Computed values

SnRuMg [No. 74] by DFT (r2SCAN) → ε″ (interband, 0.5 eV) 76, ε″ (interband, 0.75 eV) 22, ε″ (interband, 1 eV) 11, ε″ (interband, 1.25 eV) 11, ε″ (interband, 1.5 eV) 11, ε″ (interband, 2 eV) 9.2
Au3Pd3Sc2 [No. 155] by DFT (r2SCAN) → ε″ (interband, 3 eV) 15, ε″ (interband, 5 eV) 8.5
Ni5Cu [P4/mmm] by DFT (r2SCAN) → ε″ (interband, 3 eV) 10, ε″ (interband, 5 eV) 3.6
Al3Ru4Mo [No. 123] by DFT (r2SCAN) → ε″ (interband, 0.5 eV) 20, ε″ (interband, 0.75 eV) 19, ε″ (interband, 1 eV) 15, ε″ (interband, 1.25 eV) 13, ε″ (interband, 1.5 eV) 22, ε″ (interband, 2 eV) 26
Pt2Co [No. 139] by DFT (r2SCAN) → ε″ (interband, 0.5 eV) 73, ε″ (interband, 0.75 eV) 67, ε″ (interband, 1 eV) 49, ε″ (interband, 1.25 eV) 47, ε″ (interband, 1.5 eV) 36, ε″ (interband, 2 eV) 23
SnNiGe [No. 62] by DFT (r2SCAN) → ε″ (interband, 0.5 eV) 57, ε″ (interband, 0.75 eV) 26, ε″ (interband, 1 eV) 21, ε″ (interband, 1.25 eV) 22, ε″ (interband, 1.5 eV) 23, ε″ (interband, 2 eV) 38
V2MnIr [F-43m] by DFT (r2SCAN) → ε″ (interband, 0.5 eV) 25, ε″ (interband, 0.75 eV) 54, ε″ (interband, 1 eV) 42, ε″ (interband, 1.25 eV) 31, ε″ (interband, 1.5 eV) 32, ε″ (interband, 2 eV) 42
ScLa3Ba3Te8 [No. 166] by r2SCAN+rVV10 → ε″ (interband, 0.5 eV) 5.4, ε″ (interband, 0.75 eV) 1.9, ε″ (interband, 1 eV) 0.50, ε″ (interband, 1.25 eV) 0.50, ε″ (interband, 1.5 eV) 1.3, ε″ (interband, 2 eV) 0.81
Ga2AuCa8 [No. 12] by DFT (r2SCAN) → ε″ (interband, 3 eV) 5.4, ε″ (interband, 5 eV) 3.3
Hf2SbSe6 [No. 12] by r2SCAN+rVV10 → ε″ (interband, 3 eV) 8.5, ε″ (interband, 5 eV) 8.7
Sc4C2BiS [No. 187] by DFT (r2SCAN) → ε″ (interband, 0.5 eV) 14, ε″ (interband, 0.75 eV) 17, ε″ (interband, 1 eV) 28, ε″ (interband, 1.25 eV) 10, ε″ (interband, 1.5 eV) 5.9, ε″ (interband, 2 eV) 12
CuZr2As [No. 38] by DFT (r2SCAN) → ε″ (interband, 3 eV) 14, ε″ (interband, 5 eV) 10